Calculated properties

compound & system & functional & remark & result \\
\hline
SiO2(101) (α-cristobalite) with a surface hydroxyl density of 4.9 nm⁻² in the form of single silanols & etch step (*CH2)2(*O)SiF + HCl(g) → (*CH2)(*O)SiClF + *CH3 (HCl breaking the Si-C back bond; CH2 in place of two of the site's O neighbours), periodic surface cell, 1.63 nm² in area & ωB97M-V//r²SCAN+rVV10 with a CCSD(T) cluster correction & r2SCAN+rVV10 missed its lab check on barriers & activation barrier (from the adsorbed state) 2.23 eV; transition-state energy (relative to the separated reactants) 1.78 eV; reverse barrier 1.76 eV \\
otherwise H-covered Si(110) & reaction GeH3CH3(g) → GeH2CH3* + H* (dissociative adsorption) at two bonded surface atoms (bare Si and bare Si), 1.25 nm² cell & RPBE//r²SCAN+rVV10 & r2SCAN+rVV10 missed its lab check on barriers & activation barrier (from the adsorbed state) 0.38 eV; transition-state energy (relative to the separated reactants) 0.45 eV; reverse barrier 2.10 eV; overall barrier (largest rise from any state to a later one) 0.45 eV \\